DFT results

With LC-ωPBE-D3(BJ)/SMD//B3LYP-D4, we obtain for the Si(OH)F-Si + HO₂⁻ reaction (aqueous Si-Si oxidation, Si(100) modeled as an edge of the H-terminated Si10 cage) (stepwise oxidation mechanism, 3 additional explicit waters, etchant concentration 1 mol/L) (remark: this method missed its lab check; no saddle was found, so a constrained structure stands in for it) a ΔG of TS1 for Si-O bond formation at 25 °C with respect to the separate reactants of 19.0 kJ mol⁻¹.